1. the aqueous cleavage of the Sn-O bond of Sn(CH3)(OH)2-OSn(OH)2CH3 (a cluster model of a tin-oxo resist) by acetic acid, 3 further explicit waters, etchant at 1 mol/L, a path on which the metal first binds the new group: LC-ωPBE-D3(BJ)/SMD//B3LYP-D4 (remark: this method missed its lab check; no saddle was found, so a constrained structure stands in for it; includes the metal's uptake of water; the metal may hold too few waters; forms with a further bridge, which can be much lower, were left out) Gibbs free energy of the first transition state (Sn-O bond formation) relative to the separated reactants at 25 °C 3.3 kJ/mol, Gibbs energy of the second transition state relative to the separated reactants (Sn-O forms and Sn-O breaks, 25 °C) -4.5 kJ/mol
2. F-Si(100) surface (2×1, 1 F on each dimer atom), etch step (*Si)2SnF2 + HF(g) → (*Si)SnF3 + *SiH (HF breaking the Sn-Si back bond; once the site has reacted with 1 F2; Sn in place of the reacting Si atom), cell area 1.18 nm²: r2SCAN+rVV10 r(Sn–F) (newly formed bond, product) 1.90 Å, r(Si–H) (newly formed bond, product) 1.49 Å
3. short-circuited thin-film capacitor of (001)-oriented P4mm PbTiO<sub>3</sub> contacted by the SrO planes of two SrRuO<sub>3</sub>(001) electrodes, 17 cation planes thick, ending in TiO2, cubic perovskite SrRuO3 strained to fit the film, abrupt single-domain model, planes counted from the interface that the polarization points away from: r2SCAN+rVV10 (remark: not checked against measurements) average Bader charge of the cations in cation plane 7 2.32 e, average Bader charge of the cations in cation plane 8 1.44 e, average Bader charge of the cations in cation plane 9 2.32 e, average Bader charge of the cations in cation plane 10 1.44 e, average Bader charge of the cations in cation plane 11 2.32 e, average Bader charge of the cations in cation plane 12 1.44 e
4. amorphous In-Ga-Zn oxide (In:Ga:Zn = 1:1:4), Ga atom (neighbours O at 1.84, 1.88 and 1.93 Å; H at 1.59 Å; nearest metal Zn at 3.02 Å; 1.59 Å from the defect) at interstitial H (charge -1; as H on metal; nearest metals Ga at 1.6 Å, In at 2.2 Å, Zn at 2.5 Å, In at 3.4 Å and Ga at 3.5 Å): HSE06 on r2SCAN geometries (remark: such values missed their lab check; a learned potential made the glass; usually not the lowest form at this charge; includes a lasting rearrangement of the glass) ⁷¹Ga quadrupolar coupling constant C_Q 29.6 MHz, EFG asymmetry parameter η 0.65
5. O vacancy (V_O) in an MIM stack of monoclinic HfO<sub>2</sub>(010) with TiN(001) electrodes, 3.7 more O atoms/nm², site in the monoclinic-phase HfO<sub>2</sub> film with 4 Hf bonds, 4.3 Å from the electrode's outermost plane at interface 1, 9.4×10¹³ cm⁻²: LAK (remark: one site in one model; includes a wider rearrangement of the stack; not checked against measurements) formation energy at the metal gate Fermi level, chemical potential from O<sub>2</sub> molecules 5.64 eV, scavenging energy to move this site's O into the electrode (negative if favourable), on an inner site of the electrode's N, which is pushed towards the interface or into it 6.91 eV, E<sub>scav</sub>(O), this site → pre-existing V_N in the electrode (negative = exothermic) 1.46 eV, energy cost of taking O from this site to the nearer interface (negative = energy gain) 3.37 eV
6. gaseous GeO(OH)2, name: dihydroxooxogermanium: binary-encounter-Bethe (BEB) theory on Hartree-Fock orbitals with an ωB97M-V threshold (remark: not checked against measurements) peak value of the total electron ionisation cross-section Q<sub>ion</sub> 7.77 Å², peak position of the electron-impact ionization cross section 90 eV
7. bare, unpassivated (110) NiAl, Cl atom (in Cl3Ge; bonded to Ge, and to Al of the surface; one of 2 alike) of reacted GeCl4 (split into Cl3Ge (on Al and Ni) and Cl (on Al and Ni)), θ = 1.08 nm⁻²: r2SCAN on r2SCAN+rVV10 geometries (remark: other products may be lower) Cl Bader charge (ground state) -0.64 e, Bader charge on core-ionised Cl, counting the hole's positive charge -0.04 e, change in adsorbate Bader electron population from the ground state to the core-hole state (overestimates electron transfer) 0.60
8. reaction cyclo[CH(SiCl<sub>3</sub>)CHCHCHCH]* → (Cp)* + SiCl<sub>3</sub>* on Si-terminated TaSi<sub>2</sub>(10-12): RPBE//rev-vdW-DF2 activation energy (E<sub>a</sub>) relative to the adsorbed reactant state 1.68 eV, transition-state level on the energy profile, with the gas-phase reactant as zero 1.74 eV